DFT results

Formula & Theory & Result \\
\hline
bilayer with magnesium bromide on top of zirconium disulfide & r2SCAN+rVV10 & binding energy E$_b$ 10.9 meV/Å²; vdW gap width 3.42 Å; potential step due to the interface dipole -0.0953 eV \\
film of monoclinic yttrium disilicate (010) on orthorhombic germanium monosulfide (100) & r2SCAN+rVV10 & separation work 1.01 J/m^2; smallest cross-interface atomic separation 1.85 Å; interface dipole potential step ΔV -2.07 eV \\
orthorhombic Ge$_2$ON$_2$(110)/rhombohedral iridium trifluoride (01$\bar{1}$2) heterostructure & r2SCAN+rVV10 with HSE06 band edges & valence-band edge of Ge$_2$ON$_2$ above that of IrF$_3$ -1.93 eV; conduction-band edge of Ge$_2$ON$_2$ above that of IrF$_3$ -0.700 eV \\
bilayer with tungsten sulfoselenide on top of antimony telluride & r2SCAN+rVV10 with HSE06 band edges & conduction-band edge of WSeS above that of Sb$_2$Te$_3$ 0.485 eV \\